Computed values

[MS2] Ca3N2 [P-3m1] (remark: doubtful: it includes the strain energy of another functional's geometry): E_form = -0.69 eV atom⁻¹ [expt.: Ca3N2 (Ia-3): formation enthalpy = -455.6 kJ/mol, or -0.9444 eV/atom]
[hybrid DFT (HSE06)] Ta3V7Ge6 [P-62m]: D(E) averaged from about 0.4 eV below to about 0.4 eV above EF = 0.403 states/eV per atom
[DFT (PBEsol)] UFe4Sn2 [#136], (1 0 0) facet, 3.5 Å thick film: net spin moment = 0.81 μ_B/atom
[DFT (PBEsol)] InGa3Al4Sb4As4 [#1]: alloy formation enthalpy from the C2 parent compounds InGa3Al4As8 and InGa3Al4Sb8 = 30.56 meV per atom
[PBEsol+D3] CuBiSeTe, neutral Se-on-Te antisite in a sheet, 32-atom cell: E_vac − E_VBM = 4.96 eV
[DFT (r2SCAN)] Au2AgZn4 [#166]: volume per atom = 16.6 Å3/atom
[DD-r2SCANH] LiScTi2O6 [#26]: theoretical largest spacing between adjacent energy levels near the Fermi level = 5.459 eV, theoretical E_LUMO − E_HOMO = 5.459 eV
[DFT (r2SCAN)] CdHg2Te3 [#25], Sb(Te) (site 3 of 4), Sb doping level: 8.33%: a = 4.635 Å, lattice constant b = 14.00 Å, unit-cell edge length c = 6.516 Å, mean distance between the dopant and its 4 nearest neighbours = 2.742 Å, change in cell volume per atom = -0.541 %
[TASK] AsP3, Te substituting for As in a sheet, 1 in 12 (remark: doubtful): E_vac − E_VBM = 5.01 eV
[r2SCAN+D3(BJ)] Au2Ag [#63], (1 0 0) facet, 10.2 Å thick film: γ_surf = 1.43 J/m^2
[hybrid DFT (HSE06)] Cu2ZnSiSe2Te2 [#42]: E_form = -0.41 eV atom⁻¹
[r2SCAN+D3(BJ)] Nb2Mo2O11 [#166], sheet, 2-layer stack (remark: doubtful): hole effective mass (harmonic mean over directions) = 1.529 m0